Simulation summary

GaAlAs2 [No. 8], +1.5% [100] uniaxial strain, lateral dimensions fixed; DFT-PBEsol; energy relative to the unstrained cell: 2.171 meV/atom; uniaxial stress, positive in tension: 2.045 GPa
beta-Sn3N4, (0001)-plane biaxial strain: -3%, cell clamped out of plane; DFT (r2SCAN) (remark: doubtful); energy relative to the unstrained cell: 28.03 meV/atom
Ba2TiOF6 [Cc], +3% uniaxial strain along [010]; DFT-PBEsol; energy relative to the unstrained cell: 2.405 meV/atom; uniaxial stress, positive in tension: 1.702 GPa
Mg2CdZnO4 [No. 12], -1% isotropic strain within the (100) plane; DFT (r2SCAN); energy relative to the unstrained cell: 2.102 meV/atom; mean in-plane stress, positive in tension: -3.248 GPa